First-principles data

Q: What does r2SCAN0 give for SrMoWS6 [C2]?
A: The calculated electronic band gap is 2.00 eV.

Q: What does HSE06 give for the (11-20) face of MgPb3S4 [R-3m] (film thickness 10.1 Å)?
A: The calculated electronic band gap is 1.10 eV.

Q: What does vdW-DF-C09 give for ordered Mg0.5Zn0.5S [Cm]?
A: The calculated electronic band gap is 2.69 eV.

Q: What does HSE06 give for the (010) surface of AgInTiS3 [Cmcm] (15.1 Å film)?
A: The calculated electronic band gap is 0.40 eV.

Task: estimate the HSE06 result for Rb4PtAs2 [R-3m].
Answer: calculated electronic band gap 0.00 eV

Task: estimate the HSE06 result for the (110) surface of CsYHgSe3 [Cmcm] (12.2 Å film).
Answer: calculated electronic band gap 2.91 eV
Measurements on bulk CsYHgSe3 (orthorhombic, Cmcm) find a band gap of 2.54 eV (single crystal, (001) face, measured on (001) crystal face).

Q: What does HSE12s give for the (110) face of Si4C [I41/amd] (film thickness 9.9 Å)?
A: The calculated electronic band gap is 0.00 eV.
In experiments on Si0.8C0.2 (alloy, amorphous), the band gap is 2.0 eV (film, plasma-deposited from SiH4 and C2H4).

Q: What does r²SCAN give for ordered Mg0.25Cd0.25Hg0.5Te [P4mm]?
A: The calculated electronic band gap is 0.00 eV.

Task: estimate the r²SCAN result for ordered CdS0.4Se0.6 [C2].
Answer: calculated electronic band gap 1.21 eV

Task: estimate the HSEsol result for the (101) surface of Zr4CuGa [P4/mcc] (6.1 Å film).
Answer: calculated electronic band gap 0.00 eV

Task: estimate the r2SCAN+SOC result for the (010) face of CsRbTlSb [Imm2] (film thickness 12.4 Å).
Answer: calculated electronic band gap 0.38 eV

Q: What does mBJ give for ordered Mg0.4Hg0.6S0.2Se0.8 [Cm]?
A: The calculated electronic band gap is 0.83 eV.

Q: What does r²SCAN give for the (100) face of TiIr2Ga [I4/mmm] (film thickness 6.1 Å)?
A: The calculated electronic band gap is 0.00 eV.

Q: What does HSE06 give for a 2D sheet of ScInSnF6 [P3] (layer count 1)?
A: The calculated electronic band gap is 4.93 eV.

Task: estimate the HSE06 result for the (10-10) face of LaRhSn [P-62m] (film thickness 6.4 Å).
Answer: calculated electronic band gap 0.00 eV
When bulk LaRhSn (ZrNiAl type, P-62m) is measured, the band gap is 0 eV (a metal, no gap).

Q: What does MS-B86bl give for CaLa2Ag6 [P6/mmm]?
A: The calculated electronic band gap is 0.00 eV.

Q: What does HSE06 give for the (110) face of Ta5Mo [P4/mmm] (film thickness 6.9 Å)?
A: The calculated electronic band gap is 0.00 eV.

Q: What does HSE06+D3 give for Hg3As2Cl2 [P-1]?
A: The calculated electronic band gap is 1.38 eV.

Q: What does WC give for MgCd4BeS3Te3 [Cm]?
A: The calculated electronic band gap is 0.93 eV.

Task: estimate the PBEsol result for the (10-10) face of TaAl [P63/mmc] (film thickness 12.6 Å).
Answer: calculated electronic band gap 0.00 eV
In experiments on bulk TaAl (phase not stated), the band gap is 0 eV (metallic, no gap).

Q: What does LDA give for Sc2AuGa3 [P3m1]?
A: The calculated electronic band gap is 0.00 eV.

Q: What does HSEsol give for Ba2SbSnP [P21/m]?
A: The calculated electronic band gap is 0.38 eV.

Q: What does LDA give for the (100) face of PtNi2Ga [I-4m2] (film thickness 7.5 Å)?
A: The calculated electronic band gap is 0.00 eV.

Q: What does PBEsol give for the (110) surface of SrLa5In4 [P4/mmm] (8.3 Å film)?
A: The calculated electronic band gap is 0.00 eV.